Simulation summary

MoVS₄ (Pmma, no. 51), 2D sheet, number of layers: 1; PBE+D3(BJ); N(E) within ~0.2 eV of EF 0.540 states/eV per atom
r-TiAl₂ (001) surface, film 6.0 angstroms in thickness; DFT-PBE; N(E) within ~0.2 eV of EF 0.426 states/eV per atom
WGeSi, film with its surfaces parallel to the (110) planes, about 9 Å thick, with vanadium in place of the outermost germanium; DFT-PBE; N(E) within ~0.2 eV of EF 0.801 states/eV per atom
WTiN₂ (112̄0) surface (P3̄m1, no. 164), film 8.6 angstroms in thickness; DFT-PBE; N(E) within ~0.2 eV of EF 0.455 states/eV per atom
Si₃C₂Ge (100) surface (Imm2, no. 44), film 4.9 angstroms in thickness; DFT (LDA); N(E) within ~0.2 eV of EF 0.530 states/eV per atom
TaC, (001) film, about 11 Å thick; DFT-r2SCAN; N(E) within ~0.2 eV of EF 0.323 states/eV per atom
RuNiGe₂ (001) surface (P2₁/m, no. 11), film 6.3 angstroms in thickness; DFT-PBE; N(E) within ~0.2 eV of EF 0.513 states/eV per atom
rutile MoO₂ (100) surface, film 6.9 angstroms in thickness; DFT-PBEsol; N(E) within ~0.2 eV of EF 0.629 states/eV per atom; spin polarisation of the electronic states near the Fermi level 14.12 %
WC-type NbN (112̄0) surface, film 4.4 angstroms in thickness; DFT-PBE; N(E) within ~0.2 eV of EF 0.899 states/eV per atom
Fe₂PtPd (110) surface (Pmmm, no. 47), film 6.5 angstroms in thickness; DFT-PBEsol; N(E) within ~0.2 eV of EF 0.853 states/eV per atom; spin polarisation of the electronic states near the Fermi level -66.70 %; maximum spin magnetic moment on a single atom 3.058 Bohr magnetons
Mn₂CoAu (110) surface (P4/mmm, no. 123), film 6.3 angstroms in thickness; DFT-PBEsol (remark: not the ground state); N(E) within ~0.2 eV of EF 0.714 states/eV per atom; spin polarisation of the electronic states near the Fermi level -31.39 %
TaW₂CN₂ (010) surface (Amm2, no. 38), film 4.4 angstroms in thickness; r²SCAN+rVV10; N(E) within ~0.2 eV of EF 0.886 states/eV per atom
Nb₃CN₂ (001) surface (Immm, no. 71), film 14.1 angstroms in thickness; DFT-PBEsol; N(E) within ~0.2 eV of EF 0.475 states/eV per atom
LiAg2 (P-3m1), (0001) surface, 20.5 Å film; rSCAN; N(E) within ~0.2 eV of EF 0.274 states/eV per atom
NiZnSn₂ (112̄0) surface (P3̄m1, no. 164), film 8.3 angstroms in thickness; DFT (LDA); N(E) within ~0.2 eV of EF 0.495 states/eV per atom
Al₃Ni₂, film with its surfaces parallel to the (0001) planes, about 10 Å thick, with platinum in place of the outermost aluminum; PW91; N(E) within ~0.2 eV of EF 0.504 states/eV per atom